First-principles data

The V_As–V_Al center in zinc-blende aluminum arsenide (in its lowest form at each charge) was studied in HSE06 hybrid DFT (remark: it may have changed its form; not checked against measurements), where its formation energy shift for q = +1 at EF = EV under -2% in-plane biaxial strain on (001), energetically preferred orientation equals -61 meV.
The H_i–V_B center in boron nitride (F-43m) (in its lowest form at each charge) was studied in HSE06 hybrid DFT (remark: it may have changed its form; not checked against measurements), where its formation energy shift for q = -1 at EF = EV under -2% in-plane biaxial strain on (001), energetically preferred orientation equals -52 meV.
The H_i–C_Si center in c-silicon (in its lowest form at each charge) was studied in HSE06 hybrid DFT (remark: a charge isn't stable at this strain), where its formation energy shift for q = -1 at EF = EV under -2% in-plane biaxial strain on (001), energetically preferred orientation equals -326 meV and its formation energy shift for q = -1 at EF = EV under +2% in-plane biaxial strain on (001), energetically preferred orientation equals -21 meV.
V_Si in zinc-blende Si0.5Ge0.5 (F-43m) (an ordered alloy, in its lowest form at each charge) was studied in HSE06 hybrid DFT (remark: it may have changed its form; a charge isn't stable at this strain; not checked against measurements), where its formation energy shift for q = +1 at EF = EV under -2% in-plane biaxial strain on (001), energetically preferred orientation equals -294 meV.
Within HSE06 hybrid DFT, the V_C–V_C center in diamond (carbon) (in its lowest form at each charge) (remark: the spin is unsure; it may have changed its form) is found to have a formation energy shift for q = -1 at EF = EV under -2% in-plane biaxial strain on (001), energetically preferred orientation of -464 meV.